Simulation summary

Q: What does r²SCAN give for N hopping between interstitial positions in sphalerite (zinc sulfide) (path: the lowest for long-range travel, charge -1) (remark: a rival form or path lies close; not checked against measurements)?
A: The migration barrier at a hydrostatic volume change of -1.5% is 1.504 eV, the migration barrier at a hydrostatic volume change of +1.5% is 1.490 eV, the migration barrier at -2% biaxial strain in the (001) plane in the most favourable orientation is 1.586 eV, the migration barrier at +2% biaxial strain in the (001) plane in the most favourable orientation is 1.426 eV, the migration barrier at -1% strain under uniaxial stress along [110] in the most favourable orientation is 1.510 eV and the migration barrier at +1% strain under uniaxial stress along [110] in the most favourable orientation is 1.473 eV.

Q: What does r²SCAN give for Zn hopping between interstitial positions in disilicon dinitride oxide (space group #36) (path: the lowest for long-range travel along one line, charge +2) (remark: not checked against measurements)?
A: The migration barrier at a hydrostatic volume change of -1.5% is 0.806 eV, the migration barrier at a hydrostatic volume change of +1.5% is 0.496 eV, the migration barrier at -2% biaxial strain in the (001) plane is 1.015 eV, the migration barrier at +2% biaxial strain in the (001) plane is 0.356 eV, the migration barrier at -1% strain under uniaxial stress along [100] is 0.633 eV and the migration barrier at +1% strain under uniaxial stress along [100] is 0.660 eV.

Q: What does r²SCAN give for N hopping between interstitial positions in calcium fluoride (space group #225) (path: the lowest for long-range travel, charge -1) (remark: a rival form or path lies close; the supercell may bias an open shell's anisotropy; not checked against measurements)?
A: The migration barrier at a hydrostatic volume change of -1.5% is 0.625 eV, the migration barrier at a hydrostatic volume change of +1.5% is 0.540 eV, the migration barrier at -2% biaxial strain in the (001) plane in the most favourable orientation is 0.714 eV, the migration barrier at +2% biaxial strain in the (001) plane in the most favourable orientation is 0.551 eV, the migration barrier at -1% strain under uniaxial stress along [110] in the most favourable orientation is 0.620 eV and the migration barrier at +1% strain under uniaxial stress along [110] in the most favourable orientation is 0.578 eV.